We ran HSE on N substituting for O (2-fold site) in SrH2PbO2Br2 [Cm] (1 in 16) and found that its unit-cell parameter a is 11.63 angstrom, its length of lattice vector b is 4.090 angstrom, its unit-cell parameter c is 7.578 angstrom, its d$_{avg}$ (doped site to nearest atom) is 1.023 angstrom and its ΔV/V (per-atom volumes) is 0.121 %.

We ran HISS on the (100) face of nickel selenite [Pnma] (thickness t = 5.8 Å) (remark: not the ground state) and found that its maximum atom-resolved spin moment is 1.764 Bohr magnetons.

When the (100) face of trinickel silicide [I4/mmm] (thickness t = 8.7 Å) is calculated with r2SCAN+rVV10, the work function is 4.86 eV.

We ran DD-r2SCANH on $\mathrm{Al_{In}}^{0}$ (site 3 of 3) in In$_{3}$Ga$_{4}$AlAs$_{8}$ [Amm2] (32 atoms/cell) and found that its calculated maximum gap around the Fermi energy is 1.011 eV and its calculated ε(lowest unoccupied) − ε(highest occupied) is 1.011 eV.